Computed values

r2SCAN+U (on a learned potential's structures, which DFT didn't relax again where its forces were small, with any size correction from that potential's own relaxations) run on CuCa5O6 (C2/m) (remark: here with no correction for the supercell's size) finished: 3D O vacancy migration barrier = 1.26 eV
DFT (r2SCAN) run on E-phase NiTiSi (201), spin-unpolarized finished: work function φ = 4.18 eV
DFT (r2SCAN) run on åkermanite-type CuSr2Si2O7 finished: crystallographic density Dx = 4.05 g/cm³, decomposition energy ΔEd (compound minus competing phases) = 37 meV per atom, atomisation energy per atom = 5.88 eV atom⁻¹
HSE06, as a correction to r2SCAN+U run on scheelite SrWO4 (I41/a), (001) surface finished: HSE06 electron affinity = 2.31 eV, IP (HSE06) = 8.36 eV
DFT (r2SCAN) run on Nb31TiN32 (Pm-3m) finished: enthalpy of formation = -1.14 eV atom⁻¹
DFT (r2SCAN) run on ZrCoSn (P-62m) finished: largest atom-resolved magnetic moment = 1.33 μB, spontaneous magnetization = 0.00 T, unsigned degree of spin polarisation at EF = 0.00 %, E(lowest non-FM order) − E(FM) = -90 meV per magnetic atom
hybrid DFT (HSE06) run on alumina (Cc) finished: calculated band gap = 5.74 eV [experiment: Al2O3 (α, R-3c): band gap = 8.8 eV (300 K)]
HSE06 with spin-orbit coupling run on Bi4Te3S3 (R3m) finished: SOC-induced band gap narrowing (HSE06) = 0.73 eV
DFT (r2SCAN) run on MnIn8P7F48 (001) (P1) (remark: perhaps lowered by a distortion) finished: surface energy γ = 0.13 J/m^2
r2SCAN+rVV10 run on calcium diantimonide (P21/m) finished: enthalpy of formation = -0.73 eV atom⁻¹
the RPA on formation and cohesion (on r2SCAN's orbitals) run on AgCu2Y2 (Cmmm) finished: RPA formation energy = -0.29 eV atom⁻¹, RPA cohesive energy = 3.85 eV atom⁻¹
DFT (r2SCAN) run on Pt2Si3 (P63/mmc), single scandium impurity atom finished: E_sol(Sc) = -2.11 eV, solution energy of Sc at the solubility limit = 0.39 eV, volume change per Sc solute atom = 6.3 Å3, E_bind(Sc–vac) = -0.21 eV
hybrid DFT (HSE06) run on mercury(II) molybdate (C2/c) finished: enthalpy of formation = -1.41 eV atom⁻¹
hybrid DFT (HSE06) run on SnZnSbP (Cc) finished: calculated band gap = 0.93 eV
r2SCANh run on Ag8Ga7BO16 (C2/m) finished: net magnetic moment μ = 0.00 μB per atom
hybrid DFT (HSE06) run on SrSbF5 (Pbcm) finished: calculated direct gap Eg^dir = 6.32 eV, calculated band gap with SOC = 6.16 eV
DFT (r2SCAN) run on B19 MoIr (Pmma), dilute Cu solute finished: E_sol(Cu) = 0.51 eV, solution energy of Cu at the solubility limit = 0.51 eV, volume change per Cu solute atom = -1.8 Å3, ΔH_sol(saturation) − ΔH_sol(elemental reference) = 0.00 eV
hybrid DFT (HSE06) run on tetragonal Ruddlesden-Popper Hf2Sr3O7 finished: calculated direct gap Eg^dir = 5.49 eV, crystallographic density Dx = 6.89 g/cm³, decomposition energy ΔEd (compound minus competing phases) = 27 meV per atom
DFT (r2SCAN) run on Zn8ZrGe3Si4P16 (101) (I-4) (remark: may be polar) finished: surface energy γ = 1.02 J/m^2
hybrid DFT (HSE06) run on Sm2MnRhO6 (P21/c) (remark: 4f moments left out) finished: net magnetic moment μ = 0.00 μB per atom
HSEsol run on In2Hg3Se6 (R3) finished: calculated band gap = 0.89 eV
DFT (r2SCAN) run on alpha-iron disilicide (100) finished: surface energy γ = 1.94 J/m^2
DFT (r2SCAN) run on Al28BC21 (R3), spin-unpolarized finished: average volume per atom = 11.2 Å3/atom
r2SCAN+rVV10 run on In2HgCu2S5 (C2221) finished: net magnetic moment μ = 0.00 μB per atom